GGA-PBEsol run on La2Au4GaGe3 in C222, Sn at the Ge position (4-fold site), 1 in every 9 substituted finished: mean density of states in a window of roughly ±0.4 eV centred on E_F = 0.359 states/eV per atom
HSEsol run on FeRhCu2 in I-4m2, (100) surface, 5.5 Å film finished: calculated bandgap = 0.00 eV
optB88-vdW run on Cs2RuF2I4 in I4/mmm finished: total magnetic moment per atom = 0.22 μ_B/atom
HSE12 run on Ta5Mo in C2/m, (100) surface, 19.6 Å film finished: work function φ = 3.74 eV